Computed values

At the HSE06 level, Rh7CuNb8 in Fmmm, #69 (close pair) shows a N(E) within ~0.4 eV of E_F of 0.680 states/eV per atom.
At the r2SCAN+SOC level, Cd substituting for Ga (Cd_Ga) in GaMg2Ba2 in P-1, #2 (1 in 6) shows a N(E) within ~0.4 eV of E_F of 0.660 states/eV per atom.
According to PBEsol, Ga substituting for Al in CaCuAl in P31m (1 in 9) has a N(E) within ~0.4 eV of E_F of 0.539 states/eV per atom.
At the r2SCAN-L level, neutral antisite Al on the Pt sublattice (Al_Pt) in Al5NiPt2Ru2 in P4/mmm, #123 (40-atom cell) shows a N(E) within ~0.4 eV of E_F of 0.377 states/eV per atom.
At the v2-sregTM level, a neutral Ta vacancy (next to 4 Mo and 4 W) in Ta4WMo3 in Pmmm (32-atom cell) shows a N(E) within ~0.4 eV of E_F of 0.823 states/eV per atom.
At the PBEsol level, Pt substituting for Ag (12-fold site) in Ag2Cu3Al5 in Cm (25% Pt) shows a N(E) within ~0.4 eV of E_F of 0.239 states/eV per atom.
At the r²SCAN level, a neutral H interstitial in Ti5In2 in C2/m (28-atom cell) shows a N(E) within ~0.4 eV of E_F of 0.967 states/eV per atom.
According to r²SCAN, a neutral Xe interstitial in BaOs4Sb12 in Im-3 (34-atom cell) (remark: doubtful: the cell, or its vacuum, may be too small for this result) has a N(E) within ~0.4 eV of E_F of 0.313 states/eV per atom.
According to vdW-DF-cx, Sb substituting for Ge (Sb_Ge) in Sn2GeSi2 in C2/m, #12 (1 in 6) (remark: doubtful) has a N(E) within ~0.4 eV of E_F of 0.292 states/eV per atom.
According to HSE06, Au substituting for Cu (Au_Cu) (site 1 of 3) in Cu4Ca3 in R-3, #148 (1 in 16) has a N(E) within ~0.4 eV of E_F of 0.370 states/eV per atom.
At the r²SCAN level, Ti3MoWRh in I4/mmm shows a N(E) within ~0.4 eV of E_F of 0.966 states/eV per atom and a formation energy referenced to the P4/mmm phases of Ti3Mo2Rh and Ti3W2Rh of 1.827 meV/atom.
According to r²SCAN, Ga2Ag3Au8 in Cmmm, #65 has a N(E) within ~0.4 eV of E_F of 0.299 states/eV per atom.
According to PBEsol+D3(BJ), InBi4Se7 in P-3m1 (remark: doubtful: the average over energy may be far from the value at the Fermi level itself, and can even change the other way) has a N(E) within ~0.4 eV of E_F of 0.239 states/eV per atom.
At the r²SCAN level, Hg substituting for Au (Hg_Au) in ZnAu2Mg3 in P4/mmm, #123 (1 in 16) shows a N(E) within ~0.4 eV of E_F of 0.283 states/eV per atom.
At the r2SCAN-L level, SnIn3AuSb in Pmm2, #25 shows a N(E) within ~0.4 eV of E_F of 0.507 states/eV per atom.
According to PBEsol, TiCoAl in Cmcm has a N(E) within ~0.4 eV of E_F of 0.805 states/eV per atom.